Relaxed structures from a DFT study of the reaction HCl* → Cl* + H* on Si-terminated NbSi2(10-12) precovered with 13.7 F per nm²

They can include metastable forms and reference structures, such as a clean host or a free molecule. Learned potentials proposed many of the starting structures, and made any amorphous part.

A slab (F21Nb27Si60), relaxed in rev-vdW-DF2 with the first 45 atoms held:
108
Lattice="14.3393 0 0 -4.658 10.7008 0 0 0 22.5" pbc="T T F"
Si 10.837 1.617 6
Si 6.56 2.243 6.037
Si -0.275 5.184 6
Si 9.787 5.81 6.037
Si 2.952 8.751 6
Si -1.325 9.377 6.037
Si 13.782 0.504 6.487
Si 2.67 4.071 6.487
Si 5.897 7.638 6.487
Nb 8.364 0.541 6.881
Si 4.105 1.081 6.863
Nb 11.592 4.108 6.881
Si 7.332 4.648 6.863
Nb 0.479 7.674 6.881
Si 10.559 8.215 6.863
Nb 0.284 2.986 7.313
Nb 3.511 6.553 7.313
Nb 6.738 10.12 7.313
Nb 1.702 0.082 7.744
Nb 4.929 3.648 7.744
Nb 8.156 7.215 7.744
Si 9.119 3.031 7.763
Si -1.993 6.598 7.763
Si 1.234 10.165 7.763
Si 12.238 1.901 8.138
Si 1.126 5.468 8.138
Si 4.353 9.035 8.138
Si 6.803 2.023 8.588
Si 2.526 2.649 8.626
Si 10.03 5.59 8.588
Si 5.753 6.216 8.626
Si -1.082 9.157 8.588
Si 8.981 9.783 8.626
Si 9.748 0.911 9.076
Si -1.364 4.478 9.076
Si 1.863 8.045 9.076
Nb 4.331 0.947 9.47
Si 0.071 1.487 9.451
Nb 7.558 4.514 9.47
Si 3.298 5.054 9.451
Nb 10.785 8.081 9.47
Si 6.525 8.621 9.451
Nb 10.589 3.393 9.901
Nb -0.523 6.96 9.901
Nb 2.704 10.526 9.901
Nb 4.096 7.605 10.248
Nb 11.988 0.477 10.265
Nb 0.891 4.062 10.266
Si 5.103 3.399 10.384
Si 8.331 7.016 10.39
Si -2.793 10.56 10.41
Si 8.22 2.267 10.718
Si 11.454 5.889 10.725
Si 0.338 9.464 10.695
Si 1.757 6.58 11.117
Si 2.742 2.423 11.248
Si 12.87 3.07 11.225
Si 5.948 5.965 11.222
Si 4.955 10.159 11.229
Si 9.192 9.6 11.27
Si 8.995 4.923 11.619
Si 5.761 1.295 11.674
Si -2.181 8.461 11.656
Nb 3.538 4.89 12.037
Si 10.351 1.873 12.098
Nb 6.701 8.429 12.055
Si 2.533 8.993 12.075
Nb 0.288 1.385 12.167
Si -0.688 5.44 12.161
Nb 3.445 0.192 12.438
Nb 6.675 3.75 12.43
Nb 9.841 7.369 12.465
Si 12.241 0.51 12.822
Si 1.226 3.9 12.822
Nb 11.244 4.416 12.808
Si 4.357 7.406 12.818
Nb 0.166 7.985 12.758
Nb 8.01 0.744 12.89
Si 8.912 3.173 13.63
Si 2.061 6.481 13.726
Si 4.102 3.358 14.108
F 6.811 5.274 14.085
Si -2.511 6.603 14.069
Si 7.14 6.948 14.094
F 3.629 1.721 14.158
F 9.94 8.98 14.198
Si 6.26 9.781 14.155
Si -3.782 10.548 14.195
F -2.166 10.072 14.314
F 5.724 2.975 14.398
F 12.527 3.599 14.416
F 8.774 6.72 14.427
Si 0.79 9.755 14.42
F 4.685 10.317 14.42
Si -0.614 2.387 14.502
F -1.127 7.472 14.518
F 6.754 0.094 14.638
F 9.821 4.176 14.635
F 8.652 2.005 14.816
F 2.251 6.192 15.304
F 12.843 1.487 15.509
F 0.401 3.12 15.518
F 3.665 3.78 15.582
F 11.314 6.459 15.592
F 6.553 7.153 15.574
F 6.757 9.788 15.668
F 0.703 0.163 15.754
F 0.175 9.945 15.885
